Calculations on a recoiling P atom in cubic GaP [F-43m, No. 216] (bonded to 4 Ga, 144-atom cell at 0 K) with r²SCAN molecular dynamics (remark: not checked against measurements) yield a minimum Ed over 10 tried directions, any surviving damage of 11.4 eV, a mean threshold displacement energy for a Frenkel pair, not necessarily of the struck atom, over 6 random directions of 25.2 eV and a lowest threshold displacement energy for a Frenkel pair, not necessarily of the struck atom, of 10 directions tried of 12.5 eV.